Formula; Space group; Case; Theory; Remark; Result; observed
(100)-oriented SiO2 surface; I41/amd; film thickness 3.5 Å; HSE06@PBE; -; electron affinity (EA) 2.4 eV; SiO2 (phase not stated): electron affinity 0.9 eV
PtCoSi4; R-3m; -; DFT (PBEsol); -; formation energy -0.6 eV/atom; -
TiZrHfSe6; P3m1; niobium substituting for zirconium, 1-in-4 replacement; rev-vdW-DF2; -; average DOS within approximately ±0.4 eV of the Fermi level 0.256 states/eV per atom; -
(110)-oriented CuPd2Li surface; Fm-3m; film thickness 8.5 Å; DFT (PBE); doubtful; average DOS within approximately ±0.2 eV of the Fermi level 0.537 states/eV per atom; -